In8N2AsP3Sb2 (C2) by r²SCANh -> calculated minimum direct energy gap 0.452 eV